Computed values

EAM (force field) run on tetrataenite (NiFe) finished: lowest optical phonon at the zone centre (negative if imaginary) = 199.9 cm⁻¹